DFT results

When SrCuMnSe3 (Cmcm) is calculated with DFT (r2SCAN), the a-axis length is 3.980 Å, the lattice parameter b is 13.27 Å and the unit cell dimension c is 9.940 Å.